## amorphous In-Zn-O with In:Zn = 1:2, O atom (bonded to 1 In and 2 Zn at 1.90 to 2.03 Å), quenched structure 2, no defects
r2SCAN results
remark: such values missed their lab check; a learned potential made the glass
¹⁷O NMR quadrupolar coupling parameter C_Q: 4.17 MHz
quadrupole asymmetry parameter η: 0.78

## a-In–Ga–Zn–O with cation ratio In:Ga:Zn = 1:2:1, O atom (bonded to 2 Ga and 2 Zn; 3.66 Å from the defect) at interstitial H (charge -1; as a hydroxyl; nearest metals Ga at 2.5 Å, Ga at 2.6 Å, Ga at 2.6 Å, In at 2.7 Å and Ga at 3.4 Å)
r2SCAN results
remark: such values missed their lab check; a learned potential made the glass; metals trap two of the electrons, and in HSE06 such forms are almost never as stable as charge +1; includes a lasting rearrangement of the glass
¹⁷O NMR quadrupolar coupling parameter C_Q: -2.58 MHz
quadrupole asymmetry parameter η: 0.48

## a-In–Ga–Zn–O with cation ratio In:Ga:Zn = 2:1:2, O atom (bonded to 1 Ga and 3 Zn; 2.95 Å from the defect) at an O vacancy holding one H (charge +1; as H on metal; the missing O was bonded to 1 In, 1 Ga and 2 Zn; nearest metals Zn at 2.0 Å, Zn at 2.0 Å, Ga at 2.2 Å, In at 2.9 Å and Zn at 3.1 Å)
HSE06 on r2SCAN geometries results
remark: such values missed their lab check; a learned potential made the glass; includes a lasting rearrangement of the glass
¹⁷O NMR quadrupolar coupling parameter C_Q: -2.52 MHz

## non-crystalline InGaZnO4 formed by cooling at 3 kelvin per picosecond, O atom (bonded to 1 In, 1 Ga and 1 Zn; 3.23 Å from the defect) at interstitial H (charge -1; as H on metal; nearest metals Ga at 1.7 Å, Zn at 1.9 Å, Ga at 2.4 Å, Ga at 2.6 Å and Ga at 3.2 Å)
LAK on r2SCAN geometries results
remark: such values missed their lab check; a learned potential made the glass; usually not the lowest form at this charge
¹⁷O NMR quadrupolar coupling parameter C_Q: 5.24 MHz